According to r2SCAN meta-GGA, an N dangling bond bonded to two Si, close to the interface of Si3N4 on polar GaN faces (2.4 Å into the amorphous Si3N4 from interface 2, the N face, (000-1), of GaN against Si3N4, total charge 0, reaction: N• + H2 → N-H + H) (remark: one path at one site in one model; the released atom ends up bonded, not free; not checked against measurements) has an E_TS − E_IS of 0.91 eV.
According to B2GP-PLYP-D3(BJ)//ωB97X-D3(BJ), the gas-phase dissociative ionization e⁻ + Hf(OMe)4 → Hf(OMe)3 + OCH3⁺ (rearranged) + 2 e⁻ (remark: not checked against measurements) has a thermochemical reaction threshold ΔE(0 K) of 12.34 eV.
At the rev-vdW-DF2 level, the reaction Ta(N(CH3)2)5* + H* → Ta(N(CH3)2)4* + HN(CH3)2* on Al-terminated Al3Ta(110) (remark: this method puts whole depositions too far uphill) shows a ΔE of reaction with adsorbates at infinite separation of -1.88 eV.
According to transition-state theory on r2SCAN+rVV10, the reaction N-H* + SiH2(NEt2)2 → N-SiH2(NEt2)* + HNEt2 (first ligand exchange) on β-Si3N4(0001), surface coverage 6.0 NH2 nm⁻² and 6.0 NH nm⁻² (lateral cell area of 1.50 nm²) (remark: this method missed its lab check on barriers) has a log10 of the surface reaction rate constant in s⁻¹, starting from the adsorbed state, at 100 °C of -2.9, a log10 of the surface reaction rate constant in s⁻¹, starting from the adsorbed state, at 200 °C of 0.2, a log10 of the surface reaction rate constant in s⁻¹, starting from the adsorbed state, at 300 °C of 2.2 and a log10 of the surface reaction rate constant in s⁻¹, starting from the adsorbed state, at 400 °C of 3.6.